{"formula": "BiSb3Se6", "sg": "Pm", "xc": "SCAN+rVV10", "heat of formation [eV per atom]": -0.26}
{"formula": "ordered ZnSn0.5Ge0.5N2", "sg": "I-4", "xc": "DFT (r2SCAN)", "heat of formation [eV per atom]": -0.20}
{"formula": "Hf3TiCN3", "sg": "Amm2", "xc": "vdW-DF3-opt1", "remark": "doubtful: it includes the strain energy of another functional's geometry", "heat of formation [eV per atom]": -1.80}
{"formula": "HfScTa2Ga2", "sg": "Imma", "xc": "optB88-vdW", "remark": "doubtful: it includes the strain energy of another functional's geometry", "heat of formation [eV per atom]": -0.34}
{"formula": "Ba4SbBiO", "sg": "I4mm", "xc": "DFT (r2SCAN)", "heat of formation [eV per atom]": -1.75}
{"formula": "Ag3BiSe4", "sg": "I-42m", "xc": "DFT-PBEsol", "heat of formation [eV per atom]": -0.03}
{"formula": "Y3LuO6", "sg": "P3m1", "xc": "DFT (r2SCAN)", "heat of formation [eV per atom]": -3.82}
{"formula": "TiNb2CN2", "sg": "P3m1", "xc": "PET-OMat-S (machine-learned potential)", "heat of formation [eV per atom]": -0.90}